Computed values

ωB97M-V//ωB97X-D3(BJ) predicts that the gas-phase dissociation Zr(OMe)4(OMe2)⁻ (in loosely held pieces) → Zr(OMe)3(OMe2)⁻ (as loosely held pieces) + OCH3 (remark: not checked against measurements) has a dissociation energy at 0 K of 5.83 eV. binary-encounter-Bethe (BEB) theory on G0W0 levels//ωB97X-D3(BJ) gives gaseous Hf(NMe2) (name: (dimethylamido)hafnium) (remark: not checked against measurements) a peak total electron-impact ionization cross section of 15.9 Å² and an electron energy at the peak of the ionization cross section of 59 eV. HSE06 gives Mn(Zr) in ordered Hf0.5Zr0.5O2 [P2_1, #4] (chemically ordered alloy) (remark: less sure for a partly filled d or f shell; a charge may not be stable; the carriers may be the host's own; the host's gap may be too narrow; this method missed its lab check) a transition level above valence band (+2/+1) of 0.27 eV and a transition level below conduction band (+2/+1) of 5.47 eV. HISS gives the O interstitial near the interfaces of a HfO2/SiO2/Si(110) gate stack (4.1 Å into the amorphous HfO2 from interface 3, the second interface of SiO2 with HfO2, bonded to 2 Hf + 1 O at charge 0, bonded to 3 Hf at charge -2) (remark: one site in one model; shallow levels aren't counted; the defect moves or rebonds away from this site; its depth differs with its charge) a stable charge across the gap of Si of -2 e. rev-vdW-DF2 gives the band of the symmetric N-H stretch of weakly hydrogen-bonded NH2 bonded to Ga (2 modes per cell) at the reacting site before the step N-H* + SiMe3(NMe2) → N-SiMe3* + HNMe2 on GaN(10-10), with one NH2 on each top Ga and one H on each top N (1.0 nm² cell) a harmonic wavenumber (intensity-weighted mean) of 3285 cm-1. r²SCAN gives an O atom (bonded to 3 Ga and 1 Zn at 1.94 to 2.04 Å) in amorphous ternary oxide containing gallium and zinc in a mole ratio of 5 to 1 (undefected host, quenched structure no. 8) (remark: such values missed their lab check; a learned potential made the glass) a quadrupole coupling C_Q of ¹⁷O of 1.63 MHz and a field-gradient asymmetry η of 0.44. rev-vdW-DF2 gives Ni(CH3NC(CH3)NCH2) adsorbed on Ni/Si-terminated NiSi(010) (axes b < a < c) a net Bader charge on the adsorbate of -1.38 e, a work function change on adsorption (one adsorbate per 1.16 nm²) of -1.13 eV and a highest harmonic wavenumber of the adsorbate of 3063 cm-1. DD-PBE0 on HSE06 geometries gives F on O's site next to Ga on Al's site in α-Al2O3 [R-3c] (charge 0, spin 1/2, about C1 symmetry, nucleus: O with 3 Al at 1.85 to 1.98 Å and 1 Ga at 2.02 Å, 2.02 Å from the atom with the most spin) (remark: this charge is never the stable one) an isotropic ¹⁷O hyperfine coupling a of -13.8 MHz, an axial ¹⁷O hyperfine coupling b (A∥ = a + 2b) of -2.43 MHz, a quadrupole coupling eQVzz/h of ¹⁷O of 2.29 MHz and a net spin on the atom (in its Voronoi cell) of 0.012 electrons. r²SCAN predicts that the Ti(Ga)-Ca(Ga) complex in beta-Ga2O3 (charge state 0, at the Ga site coordinated by 6 O at 1.94–2.07 Å) has a Bader charge of O (one atom 3.4 Å from the defect's centre) of -1.31 e, a Bader charge of O (mean over 3 atoms 3.6 Å from the defect's centre) of -1.31 e, a Bader charge of Ga (mean over 2 atoms 4.1 Å from the defect's centre) of 2.00 e and a Bader charge of Ga (mean over 2 atoms 4.6 Å from the defect's centre) of 2.00 e. optB88-vdW//rev-vdW-DF2 gives SiHCl3 adsorbed on the CH2CHCH2-precovered Si-terminated NiSi2(111) surface (5.2 CH2CHCH2/nm²) (1.15 nm² surface supercell) (remark: the same calculation in rev-vdW-DF2 missed its lab check on clean surfaces; the surface itself rearranges; the layer has a lower arrangement that the search missed; the search may have missed a lower arrangement of the layer) an adsorption energy (negative if bound) of -0.52 eV and a change in adsorption energy from the clean surface (positive if weaker) of -0.02 eV. LDA gives Hf0.75Zr0.25O2 with the monoclinic P21/c structure, Sc acceptors on 12.5% of the cation sublattice, O-site vacancies (3.12%) providing charge compensation (zero stress, one Hf21Zr7Sc4O62 special quasirandom structure (SQS)) (remark: not checked against measurements) an energy relative to the polar Pca21 phase of -38.7 meV per formula unit. r²SCAN+rVV10 predicts that polar orthorhombic (Pca21) ZrO2 with Sr on 3.12% of the cation sites and Mo on 3.12% of the cation sites (stress-free, one quasi-random Zr30SrMoO64 cell, uniform polarization reversal with oxygen crossing the cation planes, through Pbcm) has a volume per cation site (at the transition state) of 33.36 Å³ and a theoretical band gap (at the transition state) of 2.16 eV. r²SCAN predicts that the Cu-O pair (Cu on Co's site and interstitial O) in Co [Fm-3m] (108-site supercell, 3.95 Å apart, sharing 1 host neighbour, O beside 6 Co) (remark: not checked against measurements; r2SCAN overstates cobalt's moment) has a binding energy (positive if they attract) of -0.005 eV. PBEsol gives an isolated Ru adatom on 2 ML of pseudomorphic Ag on Pt(111) (remark: the same calculation in r2SCAN+rVV10 missed its lab check on metal adatoms; the added element's arrangement is assumed) an adsorption energy from the free atom (negative if bound) of -3.064 eV. PBEsol predicts that the H(i)-Cl(S) complex in molybdenite (MoS2) [P6_3/mmc, #194] (2H polytype, at the measured lattice, charge -1, Cs symmetry, local vibrational mode: the highest of 4, mainly a stretch of Mo-H) has a harmonic wavenumber (72-site cell, one k-point) of 1275 cm-1. r²SCAN predicts that C on P's site next to O on P's site in zinc-blende InP [F-43m] (charge 0, Cs symmetry, local vibrational mode: the 4th highest of 6) (remark: the structure may be metastable in r2SCAN) has a share of the mode's kinetic energy (on the defect's O) of 0.91 and an angle of the motion from a ⟨111⟩ direction (for the defect's O) of 20 degrees. harmonic transition-state theory on r²SCAN+rVV10//rev-vdW-DF2 predicts that the elementary step Ru(dmpd)2* → Ru(CH3C(CH)CHC(CH2)CH3)(dmpd)* + H* on NH-precovered Ru(0001) (7.5 NH/nm²) (1.59 nm² cell, dmpd: 2,4-dimethylpentadienyl) (remark: the same calculation in rev-vdW-DF2 missed its lab check on clean surfaces' barriers; the layer has a lower arrangement that the search missed; may be too fast, as any rise to the separated fragments isn't counted) has a log10 of the forward rate constant in s⁻¹ (200 °C) of 11.6, a log10 of the forward rate constant in s⁻¹ (300 °C) of 11.7, a log10 of the forward rate constant in s⁻¹ (400 °C) of 11.9 and a log10 of the reaction probability per collision from the gas (300 °C, if the layer doesn't block it) of -1.1. r²SCAN-D4/SMD//B3LYP-D4 with no outer waters gives the aqueous conversion of [Ge(C6H5O3)(OH)3(H2O)] (distorted octahedral, singlet, ligand bound by 1 carbonyl O and 1 phenolic O) to [Ge(C6H5O3)(OH)3] (trigonal bipyramidal, singlet, ligand bound by 1 carbonyl O and 1 phenolic O) (balanced by liquid water; ligand, in any protonation state: maltolate) (remark: not checked against measurements) a standard Gibbs energy change at 25 °C of -14.5 kJ/mol. PBEsol gives the band of the symmetric C-H stretch of CH3 bonded to Al and Ir (one mode per cell) at the reacting site before the step Cl* + AlMe2* → AlMe2Cl (earlier: AlMe2Cl monomer dissociates at its bond to Cl) on Ir(111) (clean) (1.0 nm² supercell) (remark: such values missed their lab check in r2SCAN+rVV10) a harmonic wavenumber of 2868 cm-1. HISS predicts that the Zn(Si)-Sn(Si) complex in Si-I (total magnetization (μB): 0 for q = 0, 1 for q = -1) has a mass-weighted displacement ΔQ between the charge states (0/-1) of 1.54 amu^½ Å and a largest displacement of an atom between the charge states (0/-1) of 0.09 Å. r²SCAN on r²SCAN+rVV10 geometries predicts that a C atom (bonded to 2 H, N and C) of intact adsorbed EtNH2 on bare RuAl(110) (coverage 1.00 per nm²) has a Bader charge of C (ground state) of 0.33 e, a Bader charge of C (with the core hole, counting its charge) of -0.78 e and an adsorbate's gain of Bader electrons with the core hole (which overstates the charge transfer) of 0.40. DD-PBE0 on HSE06 geometries gives the O(C)-Ge(C) complex in cubic diamond (C) (charge +1, spin 1/2, about Cs symmetry, nucleus: Ge with 1 O at 1.77 Å and 3 C at 1.77 to 1.78 Å, part of the defect, 2.73 Å from the atom with the most spin) a quadrupole coupling eQVzz/h of ⁷³Ge of -154 MHz and a net spin on the atom (in its Voronoi cell) of 0.009 electrons. r²SCAN predicts that GaAlAs2 (P-4m2) with S on 1.56% of the As sites (3.4×10²⁰ cm⁻³) (ordered alloy, periodic array of neutral dopants, at the undoped r2SCAN lattice, no spin-orbit coupling) (remark: not checked against measurements) has a shift of the valence band edge on doping (aligned at the host's cores) of -0.031 eV, a spectral weight kept by the valence band edge of 98 %, a share of the valence band edge on S of 0.4 %, a shift of the conduction band edge on doping (aligned at the host's cores) of -0.052 eV, a spectral weight kept by the conduction band edge of 96 % and a share of the conduction band edge on S of 1.7 %. ωB97M-V//ωB97X-D3(BJ) gives the gas-phase dissociation Co(CO)2(NO)(PMe3)⁺ → Co(CO)2(PMe3) + NO⁺ (remark: not checked against measurements; far from the other functionals; spin-contaminated) a dissociation energy at 0 K of 4.43 eV. ωB97X-D3(BJ) gives the reactant complex (RC) of the protolysis TiCl4(g) + CH3SH(g) → Ti(CH3S)Cl3(g) + HCl(g) (singlet spin state) an entropy at 298 K and 1 bar relative to the separated reactants of -145.9 J/(mol K) and a total Hirshfeld charge on the first reactant's atoms of -0.24 e. r²SCAN+rVV10 gives one Ag adatom at the triangular-microfaceted B step of the Re(0001) surface (remark: this method missed its lab check on barriers) a hopping barrier on the upper terrace of 0.091 eV, a hopping barrier along the step's foot of 0.380 eV, a barrier for descending the step by a hop, from its upper edge of 0.309 eV and a Ehrlich-Schwoebel barrier by a hop (descent saddle less terrace saddle) of 0.275 eV. PBEsol gives Ru on the Si sublattice at the Σ5 (310)[001] symmetric tilt GB of CoSi2 with the fluorite structure (1 solute atom per 0.89 nm²) (remark: not checked against measurements; the fracture surfaces are metastable) a Rice-Wang change in the work of separation per solute atom (negative if embrittling) (solute at its most stable site on either fracture surface) of -1.25 eV. r²SCAN on HSE06 geometries predicts that Al on Hf's site next to In on Hf's site in monoclinic HfO2 [P21/c] (charge -1, spin 1/2, about C1 symmetry, nucleus: O with 1 Al at 1.87 Å and 1 Hf at 2.13 Å, with the most spin) (remark: this charge is never the stable one) has a quadrupole coupling eQVzz/h of ¹⁷O of -9.67 MHz and a net spin on the atom (in its Voronoi cell) of 0.562 electrons. r²SCAN with a full core hole gives an O atom (neighbours Ga at 1.92 Å (which has 4 O), Zn at 1.99 Å (4 O), Zn at 2.00 Å (4 O), Zn at 2.01 Å (4 O)) in amorphous Ga-Zn oxide (Ga:Zn = 1:2) (defect-free, quenched sample 7, 1 eV broadening, energy scale calibrated to ZnO's measured peak) (remark: not checked against measurements; a learned potential made the glass) a peak cross-section of the O K-edge absorption (1st of 3 peaks) of 1.09 Mb, a peak cross-section of the O K-edge absorption (2nd of 3 peaks) of 0.88 Mb and a peak cross-section of the O K-edge absorption (3rd of 3 peaks) of 0.72 Mb. HSE06 on r²SCAN geometries predicts that an O atom (bonded to 1 In and 2 Ga at 1.83 to 2.02 Å) in amorphous ternary oxide containing indium and gallium in a mole ratio of 1 to 1 (undefected host, quenched structure no. 7) (remark: such values missed their lab check; a learned potential made the glass) has a quadrupole coupling C_Q of ¹⁷O of 5.47 MHz. PBE0-D3(BJ)/SMD//B3LYP-D4 predicts that Zr–O bond cleavage in Zr(OH)3-OZr(OH)3 (a cluster model of ZrO2) by H3PO4 in aqueous solution (6 additional explicit water molecules, 1 M etchant, pathway in which the metal first binds the incoming group) (remark: this method missed its lab check; the metal has fewer neighbors than in many solids, so may react far more easily than its film; the metal may hold too few waters; ωB97M-V's barriers on metals are below measured ones; forms with a further bridge, which can be much lower, were left out) has a Gibbs energy barrier at 25 °C (largest rise from the reactants or any minimum reached first, even off the path) of 56.4 kJ/mol and a log10 of the Eyring rate per bond in s⁻¹ (25 °C, 1 mol/L of etchant) of 2.9. r²SCAN on HSE06 geometries predicts that the O(N)-C(N) complex in wurtzite AlN (charge +1, spin 1/2, about C1 symmetry, nucleus: Al with 2 N at 1.86 to 1.87 Å, 1 C at 1.91 Å and 1 O at 1.96 Å, 1.91 Å from the atom with the most spin) has a quadrupole coupling eQVzz/h of ²⁷Al of 15.5 MHz and a net spin on the atom (in its Voronoi cell) of 0.000 electrons.